tetragonal BaTiO₃ (P4mm, No. 99), B_{Ti} defect by r2SCAN meta-GGA (remark: the perfect host is probably unstable at 0 K; this charge state isn't settled) → Bader charge of the B atom in charge state +3 2.41 e, Bader charge of the B atom in charge state +2 2.41 e, Bader charge of the B atom in charge state -1 2.39 e
Lu3Os (Pnma), r2SCAN structure, axes c < a < b by DFT (PBEsol) → ρ₀λ product along a (constant mean free path approximation) 34.4 ×10⁻¹⁶ Ω m², product of bulk resistivity and electron mean free path for current along b, with constant mean free path 30.7 ×10⁻¹⁶ Ω m², c-axis ρ₀λ figure of merit in the constant-mean-free-path approximation 32.6 ×10⁻¹⁶ Ω m², ρλ (constant λ, from direction-averaged σ) 32.5 ×10⁻¹⁶ Ω m²
adsorbed O₃ on Cu(111) by detailed balance with unit sticking on optB88-vdW//rev-vdW-DF2 (remark: the same calculation in rev-vdW-DF2 missed its lab check on binding energies; some starts fell apart, so it may be short-lived) → base-10 logarithm of the desorption rate constant in s⁻¹ at 200 °C -9.8, base-10 logarithm of the desorption rate constant in s⁻¹ at 300 °C -5.2, base-10 logarithm of the desorption rate constant in s⁻¹ at 400 °C -2.0
aqueous-phase [Cu(C₂H₃O₃)(H₂O)₄]+, octahedral, doublet, ligand bound by 1 alcohol OH and 1 carboxyl O, protonated at coordinated alcohol O; ligand, in any protonation state: glycolate by B3LYP-D4/C-PCM with no outer waters → maximum harmonic frequency ω_max 3842 1/cm
the reaction SiCl2F* → SiClF* + Cl* on Ni/Si-terminated NiSi(111) by harmonic transition-state theory on RPBE//rev-vdW-DF2 → decadic logarithm of the forward rate coefficient in s⁻¹ at 200 °C 8.9, decadic logarithm of the forward rate coefficient in s⁻¹ at 300 °C 9.6, decadic logarithm of the forward rate coefficient in s⁻¹ at 400 °C 10.1, log10 of the reverse rate coefficient in s⁻¹ per surface site at 300 °C, for unit coverages of the reacting species 5.4
gaseous Ni(NH2)2, name: diamidonickel by ωB97M-V//ωB97X-D3(BJ) (remark: a structure keeps a stray imaginary mode) → contribution of nickel 3d atomic orbitals to the molecular orbital holding the excess electron in the relaxed anion 76 %, contribution of nickel 4s atomic orbitals to the molecular orbital holding the excess electron in the relaxed anion 21 %, √⟨r²⟩ of the excess-electron orbital at the anion's equilibrium structure 1.2 Å
dissociation of gaseous Ge(SiCl₃)Cl₃ into GeCl₃ and SiCl₃ by B2GP-PLYP-D3(BJ)//ωB97X-D3(BJ) (remark: not checked against measurements) → D_0 2.99 eV
amorphous InGaZnO₄ surface with 6.9 OH nm⁻², etch step *In + *OH + HI(g) → *In-I + H2O(g) (HI turning OH into H2O, with its I going to In), 1.16 nm² cell by HSE06-D3(BJ)//r²SCAN+rVV10 (remark: not checked against measurements; a better way to the gas may need less; one patch of a glass that a learned potential made; the surface is metastable, as it has a lower form) → desorption energy of the product molecule 0.46 eV
the aqueous cleavage of the Ge-Si bond of Ge(SiH3)(OH)2-SiH3 (a cluster model of SiGe) by OH⁻ with N(CH3)4⁺, 3 further explicit waters, etchant at 1 mol/L, its parts already together, associative path by r²SCAN-D4/SMD//B3LYP-D4 (remark: this method missed its lab check; the change with temperature is unreliable; ωB97M-V's barriers for Ge and SiGe are far above those from measured etch rates) → base-10 logarithm of the per-bond Eyring rate in s⁻¹ at 80 °C and a pre-associated etchant concentration of 1 mol L⁻¹ 1.4
oxygen in-diffusion at Ru(10-10), 1.4 O atoms/nm², from its most stable site on the surface to that up to 2.15 Å deep by BEEF-vdW + harmonic transition-state theory on rescaled rev-vdW-DF2 geometries and vibrations → log₁₀ rate constant (s⁻¹) at 200 °C -26.8, log₁₀ rate constant (s⁻¹) at 300 °C -19.9, log₁₀ rate constant (s⁻¹) at 400 °C -15.1
polar o-phase (Pca21) HfO₂ (011) film with 8 layers of metal ions and vacuum on both sides, polar axis c, with 3 H2O taken up on each face and 1 × (H⁺ taken off on the positive face and H⁺ added on the negative face) per 37 Å² cell by r²SCAN+rVV10 (remark: not checked against measurements) → expansion (+) or contraction (−) of the 7–8 cation layer spacing relative to bulk (numbering starts at the face the polarization points toward) -4.3 %
amorphous In-Ga-Zn oxide (In:Ga:Zn = 2:2:1), O atom (bonded to 3 In at 2.06 to 2.11 Å), defect-free, quenched sample 7 by r²SCAN with semicore states (remark: such values missed their lab check; a learned potential made the glass) → ¹⁷O quadrupolar coupling constant C_Q 4.26 MHz